First-principles data

## ordered Sc0.75Al0.25N (Pm-3m), ε_[001] = -1.5%, uniaxial
r2SCAN results
volume: 11 Å³ per atom

## CdHgO2 (R-3m)
r2SCANh results
computed smallest direct gap: 1.569 eV